DFT results

monoclinic strontium cobalt ruthenium oxide Sr6CoRu2O12 in C2/m, no. 12; r²SCAN+U; mean on site force constant (Sr): 108 N/m; mean on site force constant (Co): 209 N/m; mean on site force constant (Ru): 591 N/m; mean on site force constant (O): 167 N/m
tetragonal Zn2SiTe4 in I-42m, no. 121; r²SCAN with spin–orbit coupling; undoped Seebeck coefficient (900 K): -6 μV/K
triclinic Rh(SO4)F in P-1, no. 2; r²SCAN; volume: 12 Å³ per atom
Bi2Se3 in C2/m, electrons; HSE06 with spin–orbit coupling; Seebeck coefficient at 600 K (doping 1e+18 per cm³): -444 μV/K; Seebeck coefficient at 600 K (doping 1e+19 per cm³): -269 μV/K; Seebeck coefficient at 600 K (doping 1e+20 per cm³): -113 μV/K